| Crystal | Space group | Case | Method | Heat of solution of Cl on C's site [eV] | Heat of solution of Cl on C's site at saturation [eV] | Change of volume by one atom of Cl on C's site [Å³] |
|---|---|---|---|---|---|---|
| cubic TiC | - | dilute-limit Cl incorporation | r2SCAN | -0.75 | 1.77 | 10.1 |
| HfNb5C6 | C2/m | dilute-limit Cl incorporation | r2SCAN | 1.49 | 3.57 | 12.7 |